DFT results

PuNp2Sr3N6 in C2/m, no. 12; r2SCAN meta-GGA; density of states at the Fermi level with spin-orbit coupling: 0.43 per eV per atom
Ga2PdSrGe in Cmcm, no. 63; r2SCAN meta-GGA; average QTAIM atomic volume of Sr: 18.5 Å³; average QTAIM atomic volume of Pd: 23.0 Å³; average QTAIM atomic volume of Ga: 17.8 Å³; average QTAIM atomic volume of Ge: 23.8 Å³
AlIn5Ca6 in Cmmm, no. 65; r2SCAN meta-GGA; cell volume per atom: 27.8 A^3/atom
Y3Se2S2 in C2/m, no. 12; r2SCAN+rVV10; energy width ΔE of the hyperbolic window: 0.12 eV; interband ε_2 averaged over 800–2500 nm: 3.2
Ba2CoPdO6 in C2/m; r2SCAN+U; Ba 5d projected DOS at the Fermi level (states/eV per Ba atom): 0.067; Co 3d projected DOS at the Fermi level (states/eV per Co atom): 0.14; Pd 4d projected DOS at the Fermi level (states/eV per Pd atom): 0.90; O 2p projected DOS at the Fermi level (states/eV per O atom): 0.49
Mg2Pd3In in P-3m1; r2SCAN meta-GGA; Pd 4d projected DOS at the Fermi level (states/eV per Pd atom): 0.21; In 5s projected DOS at the Fermi level (states/eV per In atom): 0.082; In 5p projected DOS at the Fermi level (states/eV per In atom): 0.57
Sn2ZnAuBa2 in P-6m2, no. 187; r2SCAN meta-GGA; compression modulus: 43 GPa
BiCoZr2 in P21/m, no. 11; r2SCAN meta-GGA; cell volume per atom: 21.0 A^3/atom
NiSbP2O8 in P21/m, no. 11; r2SCAN+U; average QTAIM atomic volume of Ni: 9.6 Å³; average QTAIM atomic volume of Sb: 12.7 Å³; average QTAIM atomic volume of P: 2.8 Å³; average QTAIM atomic volume of O: 14.5 Å³
La3Ni4Al4 in I-43m; r2SCAN meta-GGA; Ni–Al nearest-neighbor distance: 2.38 Å; La–Al nearest-neighbor distance: 3.09 Å
AgCu3F9 in P21/m; r2SCAN meta-GGA; compression modulus: 72 GPa
Sn5Ni5Zr4Sc in R3m, no. 160; r2SCAN meta-GGA; Sc 3d projected DOS at the Fermi level (states/eV per Sc atom): 0.91; Zr 4d projected DOS at the Fermi level (states/eV per Zr atom): 0.41; Ni 3d projected DOS at the Fermi level (states/eV per Ni atom): 0.15; Sn 5s projected DOS at the Fermi level (states/eV per Sn atom): 0.005; Sn 5p projected DOS at the Fermi level (states/eV per Sn atom): 0.19